Formula & Symmetry & System & Method & Remark & Result \\
\hline
(11-20)-oriented ordered CdS0.5Se0.5 surface & R-3m & slab thickness = 5.9 Å & PBE & - & calculated energy gap 0.00 eV \\
Sn2Ge4Se3Te3 & Cm & - & rev-vdW-DF2 & doubtful: it includes the strain energy of another functional's geometry & formation energy per atom -0.25 eV/atom \\
NbMoCSi & P3m1 & - & r2SCAN & doubtful: the average over energy may be far from the value at the Fermi level itself, and can even change the other way & D(E) averaged from about 0.4 eV below to about 0.4 eV above E_F 0.584 states/eV per atom \\
ordered HfSTe0.25Se0.75 & - & nanosheet & PBEsol & - & ionization potential 5.32 eV \\
(010)-oriented Ta3Ti surface & Cmmm & slab thickness = 4.7 Å & EAM (force field) & - & surface energy σ 1.79 J m⁻² \\
(010)-oriented ordered Mg0.75Zn0.25O surface & C2/m & slab thickness = 7.5 Å & rigid-ion Morse (force field) & - & surface energy σ 2.00 J m⁻² \\
(001)-oriented ε-FeSi surface & - & slab thickness = 11.1 Å & PBE & doubtful & surface energy σ 2.40 J m⁻² \\
(101)-oriented gamma-TiAl surface & P4/mmm & slab thickness = 6.9 Å & PBEsol & - & surface energy σ 1.88 J m⁻² \\
Pd3Li3Al2 & Pmm2 & neutral Al vacancy (site 1 of 2), 32-atom cell, from the pure elements & r2SCAN & doubtful: it includes the strain energy of another functional's geometry & defect formation energy 1.31 eV \\
Ti4NbRu5 & P4/m & - & MACE-MPA-0 (machine-learned potential) & - & lowest optical phonon frequency at Γ (imaginary shown as negative) 118.1 cm^-1 \\
InCu3O2 & R-3m & (0001) surface, 9.7 Å film & PBEsol & - & work function φ 4.62 eV \\
In2GaAs3 & I-4m2 & neutral vacancy on the In sublattice (V_In), supercell size: 30 atoms, reference: pure elements & MACE-MPA-0+D3(BJ) (machine-learned potential) & - & defect formation energy 1.94 eV \\
epsilon-Ti2N & P42/mnm & (001) surface, 7.5 Å film & LDA & - & D(E) averaged from about 0.2 eV below to about 0.2 eV above E_F 0.969 states/eV per atom \\
BiAlS3 & P3m1 & nanosheet, 3 ML & HSEsol & doubtful: the step to a band edge, which was taken from another method's bands, may not hold here & work function φ 3.44 eV \\
Zr2CSi & Pmc21 & - & optB88-vdW & - & D(E) averaged from about 0.4 eV below to about 0.4 eV above E_F 0.317 states/eV per atom \\
(100)-oriented TaRuN surface & P4/nmm & slab thickness = 4.5 Å & PET-OMat-S (machine-learned potential) & - & surface energy σ 2.54 J m⁻² \\